Simulation summary

Crystal	Space group	Functional	Total energy with respect to the P63/m structure [meV per atom]
willemite-II Si3N4	I-43d	non-SCC DFTB (tight binding)	18.68